Computed values

| Formula | Space group | System | Method | Remark | Result |
|---|---|---|---|---|---|
| Co1 Sc1 Si2 Ti1 | C2/m | neutral silicon vacancy (3-fold site), 30-atom host supercell | GGA-PBEsol | - | near-Fermi-level density of states (DOS, window half-width ≈ 0.4 eV) 0.733 states/eV per atom |
| Ga2Al2BAs5 | R3m | Si substituting for Al (site 2 of 2), 1 in 8 | r²SCAN | doubtful | substitutional energy 1.9 eV |
| Ba2 Bi1 Lu1 O6 | C2/m | neutral barium vacancy, pure-element reservoirs, 30-atom supercell | r2SCAN+rVV10 | - | E_f 10.2 eV |
| CdZn3Se4 | Pmm2 | - | r²SCAN | - | unit cell dimension a 4.071 Å; b 8.185 Å; lattice parameter c 5.793 Å |